Calculated properties

amorphous ternary oxide containing indium and zinc in a mole ratio of 1 to 1, In atom (bonded to 5 O; 3.95 Å from the defect) at an O vacancy holding one H (charge +1; as H on metal; the missing O was bonded to 1 In and 3 Zn; nearest metals Zn at 2.0 Å, In at 2.2 Å, Zn at 2.3 Å, In at 3.0 Å and Zn at 3.1 Å); DFT-r2SCAN (remark: such values missed their lab check, which had only other elements; a learned potential made the glass; includes a lasting rearrangement of the glass); quadrupole coupling C_Q of ¹¹⁵In: 162 MHz; field-gradient asymmetry η: 0.85
a-InGaZnO (In:Ga:Zn = 4:1:1), O atom (bonded to 4 In; to 3 In without the defect; 3.79 Å from the defect) at interstitial H (charge -1; as a hydroxyl; nearest metals Zn at 2.5 Å, In at 2.5 Å, In at 2.7 Å, In at 2.8 Å and In at 3.0 Å); LAK on r2SCAN geometries (remark: such values missed their lab check; a learned potential made the glass; metals trap two of the electrons, and in HSE06 such forms are almost never as stable as charge +1; includes a lasting rearrangement of the glass); quadrupole coupling C_Q of ¹⁷O: -2.22 MHz
wurtzite GaN [P63mc], As on N's site next to P on N's site, charge +1, spin 1/2, about C1 symmetry, nucleus: Ga with 3 N at 1.92 to 1.93 Å and 1 As at 2.29 Å, 2.29 Å from the atom with the most spin, the lower in isotropic coupling's size of 2 such; PBEsol on HSE06 geometries; quadrupole coupling eQVzz/h of ⁶⁹Ga: 17.7 MHz; net spin on the atom (in its Voronoi cell): 0.002 electrons
AlN(10-10) with OH and H coadsorbed one per site on all first-layer Al and N atoms respectively, band of the bend of OH bonded to Al (mixed with the Al-O stretch of OH bonded to Al; 3 modes per cell) at the reacting site before the step O-H* + SiMe3(NMe2) → O-SiMe3* + HNMe2, 0.9 nm² cell; DFT-PBEsol; harmonic wavenumber (intensity-weighted mean): 834 cm-1
pristine (111) facet of Ir, ordered monolayer of the thiol C6H5F9S (R-SH → RS* + ½ H2, R = 1H,1H,2H,2H-perfluorohexyl), 3.14 molecules per nm², 2 per cell; r2SCAN+rVV10 on rev-vdW-DF2 geometries (remark: not checked against measurements; a thicker slab probably binds a little more strongly); reaction energy per molecule (from the uncoated surface and the gas, negative if favourable): -2.44 eV
monoclinic IGZO [P2/m], substitutional Co impurity at the Ga site (CoGa), Ga and Zn ordered in rows, charge -1, spin 3/2, about Cs symmetry, nucleus: O with 1 Ga at 1.85 Å, 2 Zn at 1.95 to 2.19 Å and 1 Co at 2.02 Å, 2.02 Å from the atom with the most spin, mean of 2 alike; r2SCAN on HSE06 geometries; quadrupole coupling eQVzz/h of ¹⁷O: 3.73 MHz; net spin on the atom (in its Voronoi cell): 0.057 electrons
Al(CH3)3(ads) → Al(CH3)2(ads) + CH3(ads) on Br-covered Mo(321), initial Br coverage 6.3 atoms nm⁻², 1.11 nm² cell; harmonic transition-state theory on rev-vdW-DF2 (remark: this method missed its lab check on clean surfaces' barriers; may be too fast, as any rise to the separated fragments isn't counted); log10 of the reaction probability per collision from the gas (300 °C, if the layer doesn't block it): -3.0
(101) surface of α-cristobalite SiO2 with 4.9 Q³ silanols/nm², band of the wag of CH2 bonded to two C (mixed with the twist of CH2 bonded to two C; C-C stretch of CH2 bonded to two C; the lower in wavenumber of 2 such; one mode per cell) at the reacting site after the step Ru(chd)(CO)3 → Ru(chd)(CO)2* + CO (chd = 1,3-cyclohexadiene), 1.6 nm² cell; r2SCAN+rVV10 (remark: such values missed their lab check in r2SCAN+rVV10; the product may have lower forms); harmonic wavenumber: 1273 cm-1
HfO2 [Pca21], Zr on Hf's site next to interstitial H, charge -1, C1 symmetry; DFT-r2SCAN; bond length H-Hf (the shortest at the defect): 1.950 Å; net spin moment: 0 μB
4H-silicon carbide, complex of a substitutional Mg impurity at the Si site and a substitutional Mg impurity at the Si site (MgSi–MgSi), on the quasi-cubic site of Si and the quasi-cubic site of Si, net spin 2 μB at charge -2 and 1 μB at charge -3; DD-r2SCAN (remark: the spin is unsure; the pair isn't bound at some charges; such barriers missed their lab check, and real ones can be far lower); Marcus capture barrier (electron capture at charge -2): 1.88 eV; Marcus capture barrier (hole capture at charge -3): 1.15 eV
Si(100)-2×1 slab with the dangling bond of every dimer atom saturated by one H, reaction Si-H* + Ga(NMe2)3 → Si-Ga(NMe2)2* + HNMe2 (ligand exchange on a hydrogen-ended surface), 1.18 nm² cell; r2SCAN+rVV10 (remark: not checked against measurements); activation barrier (from the adsorbed state): 0.67 eV; transition-state energy (relative to the separated reactants): -0.02 eV; reverse barrier (from the adsorbed products): 1.70 eV; overall barrier (largest rise from any state to a later one, desorption included): 0.97 eV
H3PO4-mediated aqueous Si–N bond hydrolysis in the Si(OSiH3)(NH2)2-NHSiH3 cluster model of SiO_xN_y, 3 further explicit waters, etchant at 1 mol/L, associative path; ωB97M-V/SMD//B3LYP-D4 (remark: this method missed its lab check; no saddle was found, so a constrained structure stands in for it); electronic energy of the first transition state relative to the separated reactants (Si-O forms): -68.7 kJ/mol
gaseous GeCl(OEt), name: chloro(ethoxo)germanium; binary-encounter-Bethe (BEB) theory on G0W0 levels//ωB97X-D3(BJ) (remark: not checked against measurements); total electron-impact ionization cross section at 100 eV: 14.0 Å²; total electron-impact ionization cross section at 200 eV: 10.9 Å²; total electron-impact ionization cross section at 500 eV: 6.35 Å²; total electron-impact ionization cross section at 1000 eV: 3.83 Å²
tetragonal tantalum trialuminide [I4/mmm], D022 structure, under a constant hydrostatic pressure of 4 GPa, in tension along [001], other stresses relaxed, stress and strain counted from the hydrostatic state; DFT-PBEsol; true tensile stress (at 15% tensile strain): 30.6 GPa
H interstitial in amorphous In-Zn-O (In:Zn = 2:1), mean over sites; HSE06 + transition-state theory with r2SCAN prefactors (remark: a learned potential made the glass; not checked against measurements; in r2SCAN it would probably ionise first at some sites; a larger cell would probably lower r2SCAN's barrier at some sites; leaves out hops that are too fast for the theory, which lowers the mean); log10 of the lowest-barrier hop's rate per second (charge -1, H moves among the metals, at 100 °C): 0.1
hexagonal zirconium diboride [P6/mmm], (10-10) slab, AlB2-type structure, 16.5 Å slab, with a stepped cut in a cell of 3.17 × 7.10 Å, for the Zr atom 1.53 Å below the outermost atom; DFT-r2SCAN (remark: r2SCAN probably overstates the clean faces' magnetism); Bader charge: 1.55 e; shortest Zr-B distance: 2.347 Å; atomic magnetic moment: 0.03 μB
amorphous Al2O3 bearing 7.2 OH groups per square nanometer, C atom (in a molecule with no bond to the surface; bonded to 2 F and 2 C; one of 4 alike) of intact adsorbed octafluorocyclobutane, coverage 0.90 per nm²; r2SCAN+rVV10 (remark: one small patch, and a learned potential made the glass; the surface is metastable, as it has a lower form; a bond of the surface opens); shortest bond length C-F: 1.33 Å; longest bond length C-F: 1.35 Å; bond length C-C: 1.57 Å; height above the adsorbate-free surface's top heavy atom: 1.7 Å
one F atom on free-standing graphene with a four-atom hole (one C and its three neighbours) whose 6 rim atoms each carry one H; RPBE-D3(0) on r2SCAN+rVV10 geometries (remark: barely checked against measurements); binding energy (at its deepest site, against the free atom, positive if bound): 3.12 eV; energy relative to ½ F2 (at its deepest site): -2.15 eV; energy relative to an adatom on the pristine sheet (at its deepest site): -1.59 eV
HCl adsorbed on a silicon-terminated Mo3Si(110) slab precovered with 11.8 nitrogen atoms per nm², 1.35 nm² cell; r2SCAN+rVV10//rev-vdW-DF2 (remark: the same calculation in rev-vdW-DF2 missed its lab check on clean surfaces; the surface itself rearranges; the layer rearranges into a lower form than its reference; an adsorbed state may be short-lived; may include a further rebuilding of the surface); adsorption energy (negative if bound): -0.26 eV; change in adsorption energy from the clean surface (positive if weaker): 0.06 eV
gaseous BOF2, name: difluorooxoboron; G0W0@ωB97X-D3(BJ)//ωB97X-D3(BJ) (remark: not checked against measurements); binding energy of occupied level 7 (counted from the highest, with levels of like energy grouped): 16.9 eV; binding energy of occupied level 8 (counted from the highest, with levels of like energy grouped): 18.4 eV; binding energy of occupied level 9 (counted from the highest, with levels of like energy grouped): 18.8 eV; binding energy of occupied level 10 (counted from the highest, with levels of like energy grouped): 19.6 eV; binding energy of occupied level 11 (counted from the highest, with levels of like energy grouped): 20.0 eV; binding energy of occupied level 12 (counted from the highest, with levels of like energy grouped): 20.8 eV
cubic KTO [Pm-3m], cubic perovskite structure, in tension along [111], other stresses relaxed; DFT-r2SCAN (remark: run without spin, though a magnetic state lies lower at the highest stress; past the first instability in r2SCAN); volume change (at 1% tensile strain): 0.4 %; volume change (at 2.5% tensile strain): 1.1 %; volume change (at 5% tensile strain): 2.2 %; volume change (at 7.5% tensile strain): 3.3 %; volume change (at 10% tensile strain): 4.5 %; volume change (at 12.5% tensile strain): 5.6 %
monoclinic HfO2(010) between TiN(001) electrodes with 7.5 more O per nm², added Al atom (bonded to 1 O at 1.83 Å and 4 N at 2.06 to 2.17 Å; in the electrode's outer plane) at Al on Ti's site (in the electrode's outer plane) in a stack; r2SCAN ΔSCF (remark: atoms' shifts narrowly missed their lab check; one small model of the interface; the oxide's binding energies are probably too high); core-level Al 2p binding energy (from the Fermi level, calibrated to one measured line): 74.52 eV
monoclinic (P21/c) Hf0.5Zr0.5O2 with La on 12.5% and Ti on 6.25% of cation sites and compensating vacancies on 3.12% of O sites, stress-free, one quasi-random Hf13Zr13La4Ti2O62 cell; r2SCAN+rVV10 (remark: not checked against measurements); Hill bulk modulus: 183 GPa; Hill shear modulus: 80 GPa
aqueous-phase oxidation of the silicon–germanium bond in Si(GeH3)2(OH)-GeH3 (a model cluster for SiGe) using H2O2 as the oxidant along with HCl, 3 further explicit waters, etchant at 1 mol/L, its parts already together, multistep oxidation; LC-ωPBE-D3(BJ)/SMD//B3LYP-D4 (remark: this method missed its lab check); Gibbs energy of the reactant complex relative to the separated reactants (25 °C): 20.4 kJ/mol; Gibbs energy of the intermediate relative to the separated reactants (adduct, 25 °C): 52.5 kJ/mol; Gibbs energy of the product complex relative to the separated reactants (25 °C): -440.4 kJ/mol
amorphous In-Zn oxide (In:Zn = 1:2), Zn atom (bonded to 4 O; to 5 O without the defect; 2.98 Å from the defect) at interstitial H (charge +1; as a hydroxyl; nearest metals Zn at 2.3 Å, In at 2.7 Å, Zn at 2.8 Å, In at 2.9 Å and Zn at 3.0 Å); DFT-r2SCAN (remark: not checked against measurements; a learned potential made the glass; includes a lasting rearrangement of the glass; without the cell's charged background, about 0.2 eV higher per unit of positive charge; with the core hole its sign may differ); initial-state Zn 1s binding-energy shift (relative to its element's mean in the defect-free film): -0.31 eV; initial-state Zn 1s binding-energy shift (relative to the same atom without the defect): -0.42 eV
amorphous In-Ga-Zn oxide (In:Ga:Zn = 1:4:1), O atom (neighbours Ga at 1.86 Å (which has 4 O), Zn at 1.90 Å (4 O), Ga at 1.98 Å (4 O); 2.57 Å from the defect) at an O vacancy (charge +1; the missing O was bonded to 2 Ga and 1 Zn; nearest metals Ga at 1.7 Å, Ga at 2.5 Å, Zn at 2.6 Å, Ga at 2.9 Å and Ga at 3.5 Å); DFT-r2SCAN (remark: a learned potential made the glass; it may ionize in a larger cell; this form is never the stable one in HSE06); net s spin on the atom (in its PAW sphere): 0.013 electrons; net p spin on the atom (in its PAW sphere): 0.035 electrons
gaseous Ge2H4, name: digermene; G0W0@ωB97X-D3(BJ)//ωB97X-D3(BJ); binding energy of occupied level 1 (counted from the highest, with levels of like energy grouped): 8.1 eV; binding energy of occupied level 2 (counted from the highest, with levels of like energy grouped): 11.3 eV; binding energy of occupied level 3 (counted from the highest, with levels of like energy grouped): 12.1 eV; binding energy of occupied level 4 (counted from the highest, with levels of like energy grouped): 12.8 eV; binding energy of occupied level 5 (counted from the highest, with levels of like energy grouped): 16.6 eV; binding energy of occupied level 6 (counted from the highest, with levels of like energy grouped): 18.9 eV
β-Si3N4(0001) with 6.0 NH2 and 6.0 NH per nm², band of the N-H stretch of hydrogen-bonded NH2 bonded to Hf and Si (one mode per cell) at the reacting site before the step N-HfCl(NH2)2* + NH3 → N-Hf(NH2)3* + HCl (earlier: HfCl4 binds at N-H and loses Cl as HCl, then NH3 replaces the grafted group's Cl with NH2, releasing HCl (twice)), 1.5 nm² cell; rev-vdW-DF2 (remark: not checked against measurements); infrared intensity (per cell, field normal to the surface): 14 km/mol
Ru(Me-amd)2(CO)2 adsorbed on Al-terminated RuAl(100) precovered with 4.3 C2H5 per nm², 1.61 nm² cell, Me-amd: N,N'-dimethylacetamidinate; optB88-vdW//rev-vdW-DF2 (remark: the same calculation in rev-vdW-DF2 missed its lab check on clean surfaces); adsorption energy (negative if bound): -1.28 eV
amorphous In-Ga-Zn oxide (In:Ga:Zn = 1:3:6), O atom (neighbours Zn at 1.84 Å (which has 4 O), Zn at 1.87 Å (5 O), Zn at 1.93 Å (5 O)), defect-free, quenched sample 8, 1 eV broadening, energy scale calibrated to ZnO's measured peak; LAK with a full core hole on r2SCAN geometries (remark: such values missed their lab check; a learned potential made the glass); onset of the O K-edge absorption (where the cross-section reaches 0.25 Mb): 531.62 eV; centroid of the O K-edge absorption (over 528 to 548 eV): 538.66 eV; peak energy of the O K-edge absorption (1st of 3 peaks): 534.6 eV; peak energy of the O K-edge absorption (2nd of 3 peaks): 541.4 eV; peak energy of the O K-edge absorption (3rd of 3 peaks): 543.8 eV
Ti(0001) whose terrace holds 0.8 Br atoms per nm², etch step *Ti + *Br → TiBr(g) (the Ti is an adatom, and takes Br from the terrace), 1.19 nm² cell; rev-vdW-DF2//r2SCAN+rVV10 (remark: not checked against measurements; its electronic state is in doubt; r2SCAN+rVV10's magnetism here may be an artefact); reaction energy (to the adsorbed products, before desorption): 0.01 eV
gaseous Cu(dmap)2, name: bis(1-dimethylamino-2-propoxo)copper; G0W0@ωB97X-D3(BJ)//ωB97X-D3(BJ) (remark: not checked against measurements); binding energy of occupied level 13 (counted from the highest, with levels of like energy grouped): 10.9 eV; binding energy of occupied level 14 (counted from the highest, with levels of like energy grouped): 11.1 eV; binding energy of occupied level 15 (counted from the highest, with levels of like energy grouped): 11.3 eV; binding energy of occupied level 16 (counted from the highest, with levels of like energy grouped): 11.4 eV; binding energy of occupied level 17 (counted from the highest, with levels of like energy grouped): 11.8 eV; binding energy of occupied level 18 (counted from the highest, with levels of like energy grouped): 11.9 eV